According to r²SCAN on r²SCAN+rVV10 geometries, an F atom (bonded to Al of the surface; accepting 2 H bonds from O) of reacted HF (split into F (on Al) and H (on O)) on hydroxylated α-Al2O3(1-102) (4.1 terminal OH/nm², 4.1 bridging OH/nm²) (adsorbed at an areal density of 0.82/nm²) (remark: other products may be lower) has a Q_Bader of F (ground state) of -0.86 e, a net Bader charge of the core-ionized fluorine atom, core-hole charge included of -0.03 e and a screening electrons gained by the adsorbate with the core hole (Bader count, which overstates charge transfer) of 0.16.
According to rev-vdW-DF2, atomic H adsorbed on Al/Sc-terminated Al3Sc(111) precovered with 2.5 Me-amd per nm² (2.03 nm² cell, Me-amd: N,N'-dimethylacetamidinate) has a d_min(H–Al), adsorbate H to surface Al of 1.88 Å and a d_min(H–Sc), adsorbate H to surface Sc of 2.02 Å.